Simulation summary

At the DFT (PBE) level, anti-Ruddlesden-Popper Ca<sub>4</sub>P<sub>2</sub>O shows a volume of 21.9 Å³/atom.